{"compound": "Bi diffusion in fcc Cu (bulk)", "method": "DFT (PBEsol)", "remark": "the same calculation in r2SCAN missed its lab check", "energy of the substitutional Bi above the most stable state of Bi there [eV]": 0.00, "energy of the pair of substitutional Bi and a vacancy on Cu sites above the most stable state of Bi there [eV]": 0.64}